{"compound": "Ta2W2S7Te", "space_group": "P3m1", "method": "r²SCAN+D3(BJ)", "density of states within about 0.4 eV of the Fermi level [states/eV per atom]": 0.400}